Ir₃InAl₂ in P4/mmm, neutral N at an interstitial site (Nᵢ), 24-atom supercell, elemental reference states
functional: r2SCAN+SOC
formation energy: 2.94 eV

Cd2HgS3 in Cm, neutral S vacancy (site 4 of 6), 36-atom cell, from the pure elements
functional: DFT-PBEsol
formation energy: 1.94 eV

Na₂ThAs₂ in P3̄m1, neutral As vacancy (VAs), 45-atom supercell, elemental reference states
functional: hybrid DFT (HSE06)
remark: doubtful: it includes the strain energy of another functional's geometry
formation energy: 3.94 eV

Sn₂Ge₂STe₃ in Pm, neutral Sn vacancy (VSn) (2-fold site), 32-atom supercell, elemental reference states
functional: SevenNet-l3i5 (machine-learned potential)
remark: doubtful: it includes the strain energy of another functional's geometry
formation energy: 0.52 eV

SnGe₉Si₂ in P4̄m2, neutral F at an interstitial site (Fᵢ), 48-atom supercell, elemental reference states
functional: DFT (LDA)
remark: doubtful: it includes the strain energy of another functional's geometry
formation energy: -2.26 eV

Ti₄GeSi in P4/mcc, neutral Ti vacancy (VTi), 24-atom supercell, elemental reference states
functional: DFT (r2SCAN)
formation energy: 3.95 eV

TiPtAl in P6₃/mmc, neutral Ti vacancy (VTi), 36-atom supercell, elemental reference states
functional: WC
remark: doubtful: it includes the strain energy of another functional's geometry
formation energy: 2.05 eV

HfSeH₂ in R3m, neutral H vacancy (VH) (site 1 of 2), 32-atom supercell, elemental reference states
functional: r2SCAN+D3(BJ)
remark: doubtful: it includes the strain energy of another functional's geometry
formation energy: 0.82 eV

SrMg₂Zn₉ in C2/m, neutral Zn vacancy (VZn) (site 1 of 3), 36-atom supercell, elemental reference states
functional: hybrid DFT (HSE06)
remark: doubtful: it includes the strain energy of another functional's geometry
formation energy: 0.33 eV

Hf₂Cr₃Mn in R3̄m, neutral Hf vacancy (VHf), 24-atom supercell, elemental reference states
functional: DFT-PBEsol
formation energy: 5.05 eV

In₄GaAl₂As₇ in P1, neutral Al vacancy (VAl) (site 1 of 2), 28-atom supercell, elemental reference states
functional: DFT-PBEsol
formation energy: 3.48 eV

Pt2Se3 in C2/m, neutral Se interstitial, 30-atom cell, Se-rich
functional: DFT (LDA)
remark: doubtful: it includes the strain energy of another functional's geometry
formation energy: 1.71 eV

Nb₄Rh in R3̄m, neutral C at an interstitial site (Cᵢ), niobium-rich, 35 atoms/cell
functional: DFT (r2SCAN)
formation energy: -0.04 eV

HfAuAg in P4/nmm, neutral Ag-on-Au antisite defect (AgAu), 24-atom supercell, elemental reference states
functional: vdW-DF-cx
remark: doubtful: it includes the strain energy of another functional's geometry
formation energy: 0.78 eV

InB₃N₄ in P3m1, neutral B vacancy (VB) (site 2 of 3), 32-atom supercell, elemental reference states
functional: DFT-PBEsol
formation energy: 6.16 eV

In₇AlSb₈ in Amm2, neutral Sb vacancy (VSb) (site 4 of 4), 32-atom supercell, elemental reference states
functional: r2SCAN+rVV10
formation energy: 2.95 eV

In₄GaTe₄Se in Imm2, neutral In-on-Te antisite defect (InTe) (site 2 of 4), 30-atom supercell, elemental reference states
functional: mBEEF
remark: doubtful: it includes the strain energy of another functional's geometry
formation energy: 0.38 eV

Rb₄IrO₄ in C2/m, neutral interstitial O (Oᵢ), 36-atom supercell, elemental reference states
functional: hybrid DFT (HSE06)
remark: doubtful: it includes the strain energy of another functional's geometry
formation energy: 0.03 eV

SrMg₈Ir₄ in I4/mmm, neutral Ir vacancy (VIr), 52-atom supercell, elemental reference states
functional: LAK
remark: doubtful: it includes the strain energy of another functional's geometry
formation energy: 2.12 eV

Ca₅Sn₂Sb in I4/mcm, neutral N at an interstitial site (Nᵢ), 32-atom supercell, elemental reference states
functional: hybrid DFT (HSE06)
remark: doubtful: it includes the strain energy of another functional's geometry
formation energy: -1.20 eV

Nb₁₄MoIn in P4/mmm, neutral H at an interstitial site (Hᵢ), 32-atom supercell, elemental reference states
functional: hybrid DFT (HSE06)
remark: doubtful: it includes the strain energy of another functional's geometry
formation energy: -0.59 eV

YCu₄Ga₈ in C2/m, neutral C at an interstitial site (Cᵢ), 26-atom supercell, elemental reference states
functional: hybrid DFT (HSE06)
remark: doubtful: it includes the strain energy of another functional's geometry
formation energy: 2.52 eV

SrRhGa₆ in P4/mmm, neutral interstitial Rh (Rhᵢ), 32-atom supercell, elemental reference states
functional: DFT (r2SCAN)
formation energy: -0.50 eV

NbMo₃S₃Se₅ in Cm, neutral Mo vacancy (VMo) (next to 2 S and 4 Se), 24-atom supercell, elemental reference states
functional: rVV10
formation energy: 4.59 eV